[PBEsol] monoclinic Ga2Au2Pd3 (C2/m): energy of formation = -0.4 eV/atom